DFT results

Compound; Case; Functional; Remark; Infrared intensity per cell for polarization perpendicular to the surface [km/mol]
α-quartz SiO₂(101̄0) surface with 7.6 vicinal silanols/nm²; band of the Si-O stretch of OH bonded to Hf and Si (2 modes per cell) at the reacting site after the step O-H* + HfCl4 → O-HfCl3* + HCl, 1.3 nm² cell; rev-vdW-DF2; "not checked against measurements; the product may have lower forms"; 45